Simulation summary

With HSE, we obtain for rhombohedral VTl3Se3S (space group No. 160) a formation energy of -0.6 eV atom⁻¹.

Calculations on hexagonal CoMoSi (space group No. 189) with AM05 yield a formation energy of -0.5 eV atom⁻¹.

With GAM, we obtain for rhombohedral BiLu2SbO6 (space group No. 146) (remark: doubtful: it includes the strain energy of another functional's geometry) a formation energy of -2.1 eV atom⁻¹.

Calculations on monoclinic SbAsV2O8 (space group No. 3) with HSE yield a formation energy of -1.9 eV atom⁻¹.

Calculations on trigonal NbTi5C3 (space group No. 157) with TPSS (remark: doubtful: it includes the strain energy of another functional's geometry) yield a formation energy of -0.7 eV atom⁻¹.

In experiments on KHF2 (tetragonal, I4/mcm), the formation enthalpy is -920.1 kJ/mol (298 K). With HSE, we obtain for KHF2 (space group R-3m) a formation energy of -2.4 eV atom⁻¹.

Calculations on tetragonal Cu4Nb (space group No. 87) with DFT-LDA (remark: doubtful: it includes the strain energy of another functional's geometry) yield a formation energy of 0.1 eV atom⁻¹.

With r²SCAN, we obtain for hexagonal GaBaGe (space group No. 187) a formation energy of -0.6 eV atom⁻¹.